First-principles data

With harmonic transition-state theory on r2SCAN+rVV10//rev-vdW-DF2, we obtain for the reaction AlH(CH3)2Cl* → AlH(CH3)2* + Cl* on Al-terminated Al3Ti(110) (remark: the same calculation in rev-vdW-DF2 missed its lab check on barriers) a 200 °C forward rate constant, log10(k/s⁻¹) of 10.4, a 300 °C forward rate constant, log10(k/s⁻¹) of 10.8, a 400 °C forward rate constant, log10(k/s⁻¹) of 11.1 and a log10(k_rev/s⁻¹) at 300 °C, per site at unit coverages of 11.5.
With harmonic transition-state theory on r2SCAN+rVV10//rev-vdW-DF2, we obtain for CH2N(ads) → HCN(ads) + H(ads) on Si-terminated NiSi2(111) (remark: the same calculation in rev-vdW-DF2 missed its lab check on barriers; the barrier may be too low, as DFT didn't follow the whole path) a 200 °C forward rate constant, log10(k/s⁻¹) of 0.7, a 300 °C forward rate constant, log10(k/s⁻¹) of 2.9, a 400 °C forward rate constant, log10(k/s⁻¹) of 4.4 and a log10(k_rev/s⁻¹) at 300 °C, per site at unit coverages of 7.6.
With harmonic transition-state theory on RPBE//rev-vdW-DF2, we obtain for the reaction cyclo[CCH(O)CHCHCH]* + O* → cyclo[CCCH(O)CHCH]* + OH* on Ru(10-15) a log10 of the forward rate constant in s⁻¹ at 200 °C, per site at unit coverages of -4.1, a log10 of the forward rate constant in s⁻¹ at 300 °C, per site at unit coverages of -1.1, a log10 of the forward rate constant in s⁻¹ at 400 °C, per site at unit coverages of 1.0 and a log10(k_rev/s⁻¹) at 300 °C, per site at unit coverages of -0.7.
Calculations on the reaction Pt(MeCp)(CH3)3* → Pt(cyclo[C(CH2)CHCHCHCH])(CH3)3* + H* on Si-terminated PtSi(011) (axes b < a < c) with harmonic transition-state theory on RPBE//rev-vdW-DF2 yield a 200 °C forward rate constant, log10(k/s⁻¹) of 5.3, a 300 °C forward rate constant, log10(k/s⁻¹) of 6.6, a 400 °C forward rate constant, log10(k/s⁻¹) of 7.5 and a log10 of the reaction probability per incident gas molecule at 300 °C of -12.7.
Calculations on cyclo[C(CH3)(O)CHCHCHCHCH](ads) → CH3C(O)CHCHCHCHCH(ads) on Mo(110) with harmonic transition-state theory on r2SCAN+rVV10//rev-vdW-DF2 (remark: the same calculation in rev-vdW-DF2 missed its lab check on barriers) yield a 200 °C forward rate constant, log10(k/s⁻¹) of 8.8, a 300 °C forward rate constant, log10(k/s⁻¹) of 9.6, a 400 °C forward rate constant, log10(k/s⁻¹) of 10.1 and a log10(k_rev/s⁻¹) at 300 °C of 3.6.
Calculations on the surface reaction C2H5(ads) → CH3CH(ads) + H(ads) on the Mo/N-terminated (001) plane of β-Mo2N with harmonic transition-state theory on RPBE//rev-vdW-DF2 yield a 200 °C forward rate constant, log10(k/s⁻¹) of 5.6, a 300 °C forward rate constant, log10(k/s⁻¹) of 6.9, a 400 °C forward rate constant, log10(k/s⁻¹) of 7.8 and a log10(k_rev/s⁻¹) at 300 °C, per site at unit coverages of 6.3.
With harmonic transition-state theory on RPBE//rev-vdW-DF2, we obtain for the decomposition of surface-bound CH2CH to surface-bound C2H2 and hydrogen adatom on Rh(211) a 200 °C forward rate constant, log10(k/s⁻¹) of 6.8, a 300 °C forward rate constant, log10(k/s⁻¹) of 7.8, a 400 °C forward rate constant, log10(k/s⁻¹) of 8.5 and a log10(k_rev/s⁻¹) at 300 °C, per site at unit coverages of 6.0.
With harmonic transition-state theory on optB88-vdW//rev-vdW-DF2, we obtain for the reaction Mo(OH)Cl4* → MoOCl4* + H* on Si-terminated tetragonal MoSi2(112) (remark: the same calculation in rev-vdW-DF2 missed its lab check on barriers) a 200 °C forward rate constant, log10(k/s⁻¹) of 2.2, a 300 °C forward rate constant, log10(k/s⁻¹) of 4.2 and a 400 °C forward rate constant, log10(k/s⁻¹) of 5.5.
With harmonic transition-state theory on optB88-vdW//rev-vdW-DF2, we obtain for the reaction H2* → 2 H* on Ir(111) precovered with 1.2 (MeCp) per nm² (1.61 nm² cell) (remark: the same calculation in rev-vdW-DF2 missed its lab check on clean surfaces' barriers; a stray imaginary mode, so a lower structure may lie near; the saddle is mainly another motion than the bond's breaking) a 200 °C forward rate constant, log10(k/s⁻¹) of 10.8, a 300 °C forward rate constant, log10(k/s⁻¹) of 11.1, a 400 °C forward rate constant, log10(k/s⁻¹) of 11.3, a log10(k_rev/s⁻¹) at 300 °C, per site at unit coverages of 7.6 and a log10 of the reactive uptake coefficient at 300 °C, excluding site blocking by the layer of -0.8.
With harmonic transition-state theory on optB88-vdW//rev-vdW-DF2, we obtain for the reaction BC* → B* + C* on Ni/Si-terminated NiSi(111) (remark: the same calculation in rev-vdW-DF2 missed its lab check on barriers) a 200 °C forward rate constant, log10(k/s⁻¹) of -1.2, a 300 °C forward rate constant, log10(k/s⁻¹) of 1.4 and a 400 °C forward rate constant, log10(k/s⁻¹) of 3.1.
With harmonic transition-state theory on r2SCAN+rVV10//rev-vdW-DF2, we obtain for the decomposition of surface-bound Mo(CO)3 to surface-bound Mo(CO)2 and CO on silicon-terminated Mo3Si(110) (remark: the same calculation in rev-vdW-DF2 missed its lab check on barriers; an earlier saddle may be higher) a 200 °C forward rate constant, log10(k/s⁻¹) of 6.8, a 300 °C forward rate constant, log10(k/s⁻¹) of 7.8, a 400 °C forward rate constant, log10(k/s⁻¹) of 8.5 and a log10(k_rev/s⁻¹) at 300 °C, per site at unit coverages of 10.2.
With harmonic transition-state theory on optB88-vdW//rev-vdW-DF2, we obtain for the formation of SiOC(CH3)(CHC(CH3)(O))* and H* from SiHOC(CH3)(CHC(CH3)(O))* on MnP-structured RhSi(011) terminated by Si atoms (axes chosen so that b < a < c) (remark: the same calculation in rev-vdW-DF2 missed its lab check on barriers) a 200 °C forward rate constant, log10(k/s⁻¹) of 5.0, a 300 °C forward rate constant, log10(k/s⁻¹) of 6.4, a 400 °C forward rate constant, log10(k/s⁻¹) of 7.5 and a log10(k_rev/s⁻¹) at 300 °C, per site at unit coverages of 10.7.